Computed values

At the r²SCAN + one-dimensional multiphonon theory with HSE06 coupling level, F$_{\mathrm{O}}$ in theta-aluminum oxide (3-fold Al-coordinated O site, mean distance 1.79 Å, total magnetic moment 0 μB for q = +1 and 1 μB for q = 0, metastable configuration for q = +1) (remark: one charge is never the lowest (negative U); from an extrapolated curve; other routes probably dominate; such values missed their lab check badly, and real capture can be far faster) shows a direct multiphonon capture cross-section at 300 K (electron capture at charge +1) of 1.2e-17 cm².
According to r²SCAN + one-dimensional multiphonon theory with HSE06 coupling, Be on Si's site next to Cl on C's site in 4H-SiC (P63mc) (on the hexagonal site of C and the quasi-cubic site of Si, net spin 0 μB at charge +1 and 1 μB at charge 0, in a metastable form at charge +1) (remark: depends on the cell's size; the carrier changes its orbital on the way; other routes probably dominate; such values missed their lab check badly, and real capture can be far faster) has a direct multiphonon capture cross-section at 300 K (hole capture at charge 0) of 6.2e-22 cm².
At the HISS + one-dimensional multiphonon theory with HSE06 coupling level, an In$_{\mathrm{Ga}}$-N$_{\mathrm{i}}$ pair in wurtzite gallium(III) nitride (M$_{tot}$ = 1 μ_B at q = +2, M$_{tot}$ = 2 μ_B at q = +1) (remark: the pair isn't bound at some charges; depends on where the coupling is taken; such values missed their lab check badly, and real capture can be far faster) shows a direct multiphonon capture cross-section at 300 K (hole capture at charge +1) of 2.8e-17 cm².
At the HISS + one-dimensional multiphonon theory with HSE06 coupling level, B on Si's site next to O on N's site in β-Si3N4 (P63/m) (on the N site with 3 Si neighbours at a mean 1.74 Å, net spin 1 μB at charge -1 and 0 μB at charge -2, in a metastable form at charge -1) (remark: one charge is never the lowest (negative U); the pair isn't bound at some charges; from an extrapolated curve; other routes probably dominate; such values missed their lab check badly, and real capture can be far faster) shows a direct multiphonon capture cross-section at 300 K (hole capture at charge -2) of 2.1e-22 cm².
According to HSE06 + one-dimensional multiphonon theory, a N$_{\mathrm{O}}$-Va$_{\mathrm{Ga}}$ pair in beta-gallium(III) oxide (C2/m) (Ga site with 4 O neighbours at a mean 1.84 Å and O site with 3 Ga neighbours at a mean 1.87 Å, magnetic moment 1 μ_B at q = -1 and 0 μ_B at q = -2, metastable configuration at q = -1) (remark: one charge is never the lowest (negative U); the host also self-traps holes; from an extrapolated curve; near or past the s-wave limit, so it only shows fast capture; depends on where the coupling is taken; such values missed their lab check badly, and real capture can be far faster) has a direct multiphonon capture cross-section at 300 K (hole capture at charge -2) of 2.5e-14 cm², a direct multiphonon capture cross-section at 150 K (hole capture at charge -2) of 2.4e-14 cm², a direct multiphonon capture cross-section at 450 K (hole capture at charge -2) of 3.5e-14 cm², a direct multiphonon capture coefficient at 300 K (hole capture at charge -2) of 1.5e-07 cm³/s and an activation energy of the capture cross-section near 300 K (hole capture at charge -2) of 0.01 eV.
According to HSE06 + one-dimensional multiphonon theory, Va$_{\mathrm{B}}$ in zinc blende boron nitride (M$_{tot}$ = 1 μ_B at q = -2, M$_{tot}$ = 0 μ_B at q = -3) (remark: the carrier changes its orbital on the way; from an extrapolated curve; other routes probably dominate; such values missed their lab check badly, and real capture can be far faster) has a direct multiphonon capture cross-section at 300 K (hole capture at charge -3) of 1.1e-24 cm², a direct multiphonon capture cross-section at 150 K (hole capture at charge -3) of 2e-24 cm², a direct multiphonon capture cross-section at 450 K (hole capture at charge -3) of 1.2e-24 cm², a direct multiphonon capture coefficient at 300 K (hole capture at charge -3) of 1.3e-17 cm³/s and an activation energy of the capture cross-section near 300 K (hole capture at charge -3) of -0.01 eV.
According to HSE06 + one-dimensional multiphonon theory, Ca on Hf's site next to interstitial F in monoclinic HfO2 (P21/c) (net spin 1 μB at charge -2 and 0 μB at charge -3, in a metastable form at charge -2) (remark: one charge is never the lowest (negative U); the host also self-traps holes; from an extrapolated curve; near or past the s-wave limit, so it only shows fast capture; such values missed their lab check badly, and real capture can be far faster) has a direct multiphonon capture cross-section at 300 K (hole capture at charge -3) of 2.3e-13 cm², a direct multiphonon capture cross-section at 150 K (hole capture at charge -3) of 4e-13 cm², a direct multiphonon capture cross-section at 450 K (hole capture at charge -3) of 1.7e-13 cm², a direct multiphonon capture coefficient at 300 K (hole capture at charge -3) of 1.5e-06 cm³/s and an activation energy of the capture cross-section near 300 K (hole capture at charge -3) of -0.02 eV.
At the DD-r²SCAN + one-dimensional multiphonon theory with HSE06 coupling level, Ir$_{\mathrm{Zr}}$ in monoclinic zirconium dioxide (P2$_{1}$/c) (M$_{tot}$ = 2 μ_B at q = +1, M$_{tot}$ = 1 μ_B at q = 0) (remark: the spin is unsure; the host also self-traps holes; from an extrapolated curve; depends on where the coupling is taken; such values missed their lab check badly, and real capture can be far faster) shows a direct multiphonon capture cross-section at 300 K (hole capture at charge 0) of 9.4e-20 cm².
According to r²SCAN + one-dimensional multiphonon theory with HSE06 coupling, a Ca$_{\mathrm{Al}}$-Va$_{\mathrm{Al}}$ pair in 2H-aluminum nitride (M$_{tot}$ = 2 μ_B at q = +2, M$_{tot}$ = 1 μ_B at q = +1) (remark: the same atoms are lower as another defect; such values missed their lab check badly, and real capture can be far faster) has a direct multiphonon capture cross-section at 300 K (hole capture at charge +1) of 2e-19 cm².
According to HISS + one-dimensional multiphonon theory with HSE06 coupling, Ge$_{\mathrm{La}}$ in hexagonal lanthana (P-3m1) (M$_{tot}$ = 0 μ_B at q = -1, M$_{tot}$ = 1 μ_B at q = -2) (remark: one charge is never the lowest (negative U); one vibration describes it poorly; such values missed their lab check badly, and real capture can be far faster) has a direct multiphonon capture cross-section at 300 K (electron capture at charge -1) of 1.1e-24 cm².
At the DD-r²SCAN + one-dimensional multiphonon theory with HSE06 coupling level, As$_{\mathrm{Ga}}$ in zinc blende gallium(III) phosphide (M$_{tot}$ = 0 μ_B at q = +2, M$_{tot}$ = 1 μ_B at q = +1) (remark: the same atoms are lower as another defect; other routes probably dominate; depends on where the coupling is taken; such values missed their lab check badly, and real capture can be far faster) shows a direct multiphonon capture cross-section at 300 K (hole capture at charge +1) of 3.3e-21 cm².
According to DD-r²SCAN + one-dimensional multiphonon theory with HSE06 coupling, a Ga$_{\mathrm{Si}}$-Va$_{\mathrm{Ge}}$ pair in zinc blende SiGe (ordered-alloy cell, N↑ − N↓ equivalent to 0 μB with defect charge +1 and 1 μB with defect charge 0) (remark: the same atoms are lower as another defect; the carrier changes its orbital on the way; such values missed their lab check badly, and real capture can be far faster) has a direct multiphonon capture cross-section at 300 K (hole capture at charge 0) of 1.8e-14 cm².
At the DD-r²SCAN + one-dimensional multiphonon theory with HSE06 coupling level, a Mg$_{\mathrm{In}}$-Va$_{\mathrm{In}}$ pair in bixbyite indium(III) oxide (Ia-3) (In sites with 6 O ligands, mean bond length 2.18 Å, and 6 O ligands, mean bond length 2.19 Å, net spin moment 3 μB when the charge is +1 and 2 μB when it is 0) (remark: the same atoms are lower as another defect; the carrier changes its orbital on the way; the host also self-traps holes; from an extrapolated curve; such values missed their lab check badly, and real capture can be far faster) shows a direct multiphonon capture cross-section at 300 K (hole capture at charge 0) of 3.1e-15 cm².
At the DD-r²SCAN + one-dimensional multiphonon theory with HSE06 coupling level, Va$_{\mathrm{Zr}}$ in zircon (ZrSiO$_{4}$) (M$_{tot}$ = 1 μ_B at q = -3, M$_{tot}$ = 0 μ_B at q = -4) (remark: one charge is never the lowest (negative U); the carrier changes its orbital on the way; from an extrapolated curve; near or past the s-wave limit, so it only shows fast capture; such values missed their lab check badly, and real capture can be far faster) shows a direct multiphonon capture cross-section at 300 K (hole capture at charge -4) of 2e-14 cm².
At the r²SCAN + one-dimensional multiphonon theory with HSE06 coupling level, Cl$_{\mathrm{O}}$ in cuprite (copper(I) oxide) (M$_{tot}$ = 1 μ_B at q = 0, M$_{tot}$ = 0 μ_B at q = -1, metastable state at q = -1) (remark: it has rearranged away from the named sites; one charge is never the lowest (negative U); from an extrapolated curve; other routes probably dominate; such values missed their lab check badly, and real capture can be far faster) shows a direct multiphonon capture cross-section at 300 K (hole capture at charge -1) of 3.1e-18 cm².
At the DD-r²SCAN + one-dimensional multiphonon theory with HSE06 coupling level, N on O's site next to Zn on Ga's site in InGaZnO4 (P2/m) (with its cations ordered, on the O site with 2 Ga + 2 Zn neighbours at a mean 1.99 Å, net spin 2 μB at charge +2 and 1 μB at charge +1, in a metastable form at charge +2) (remark: one charge is never the lowest (negative U); from an extrapolated curve; other routes probably dominate; such values missed their lab check badly, and real capture can be far faster) shows a direct multiphonon capture cross-section at 300 K (hole capture at charge +1) of 5.3e-20 cm².